First-principles data

Formula	System	Functional	Remark	¹⁷O HFC principal value A_ii (lowest in magnitude) [MHz]	¹⁷O A-tensor eigenvalue of intermediate magnitude [MHz]	Principal component of A(¹⁷O) with the largest absolute value [MHz]	Core spin-polarisation contribution to A_iso(¹⁷O) [MHz]
α-quartz silica	complex of a boron-for-silicon substitution and a germanium-for-silicon substitution, charge +1, spin 1, about C1 symmetry, nucleus: O with 1 B at 1.43 Å and 1 Ge at 1.79 Å, 2.49 Å from the atom with the most spin	DFT-HSE06	HSE06, which gave the structure, may spread the hole too far	2.53	6.16	-97.3	30.0